Q: What does r2SCAN ΔSCF give for a Zn atom (neighbours O at 1.87, 1.95 and 2.19 Å; H at 1.69 Å; nearest metal Ga at 2.91 Å; 1.69 Å from the defect) at an O vacancy holding one H (charge -1; as H on metal; the missing O was bonded to 1 Ga and 3 Zn; nearest metals Zn at 2.0 Å, Ga at 2.2 Å, Zn at 2.5 Å, Zn at 2.5 Å and Zn at 2.7 Å) in reduced-density amorphous InGaZnO4 (ρ = 5.53 g cm⁻³) (remark: not checked against measurements; a learned potential made the glass; it may ionize in a larger cell; metals trap two of the electrons, and in HSE06 such forms are almost never as stable as charge +1; without the cell's charged background, about 0.2 eV higher per unit of positive charge)?
A: The XPS chemical shift ΔE_b of the Zn 2p level relative to its mean in the defect-free film is 0.45 eV.